Calculated properties

Crystal; Space group; Case; Method; Temperature coefficient of resistivity (TCR) due to electron-phonon scattering at 300 K [% per K]
TaV2P (tantalum vanadium phosphide); #63; -; Ziman's formula (on r2SCAN's electron-phonon coupling, with PBEsol's spin-orbit correction); 0.390
Hf4N (hafnium nitride); #221; -; Ziman's formula (on r2SCAN's electron-phonon coupling, with PBEsol's spin-orbit correction); 0.358
Zr3SnO; Cmcm; -; Ziman's formula (on r2SCAN's electron-phonon coupling, with PBEsol's spin-orbit correction); 0.372
hafnium monoboride; #166; spin-orbit: if heavy; Ziman's formula (on r2SCAN's electron-phonon coupling, with PBEsol's spin-orbit correction); 0.393
HfBeSi (hafnium beryllium silicide); #194; spin-orbit: if heavy; Ziman's formula (on r2SCAN's electron-phonon coupling, with PBEsol's spin-orbit correction); 0.426